When Hg substituting for Zn (site 5 of 6) in Zn6STe5 in Pm (1 in 12) is calculated with DD-RSH-CAM+SOC, the calculated widest gap near the Fermi level is 1.536 eV and the calculated gap between filled and empty levels is 1.536 eV.
We ran HSE on Ti2PtSiGe in Pmc21 and found that its volume is 15.0 Å³ per atom.
When CaSc₂Pt₃ in P4/mmm, no. 123 is calculated with optB88-vdW, the density of states within about 0.4 eV of the Fermi level is 0.513 states/eV per atom.
When the (0001) surface of AuAl in P63/mcm (7.1 Å film) is calculated with r²SCAN (remark: doubtful), the density of states within about 0.2 eV of the Fermi level is 0.330 states/eV per atom.